{"formula": "MoNiAg2Al6", "sg": "Amm2", "xc": "BEEF-vdW", "calculated Eg [eV]": 0.00}